Au2Mg4Ca (P4_2/mnm); r2SCAN; lattice constant a 8.295 Å; lattice constant c 4.461 Å
stannite CdCu2SiTe4, Bi at the Cu position, 1 of 8 replaced; r2SCAN; lattice constant a 6.265 Å; lattice constant c 12.01 Å; mean distance from the doped site to its 4 nearest neighbours 3.030 Å; change in volume per atom 5.242 %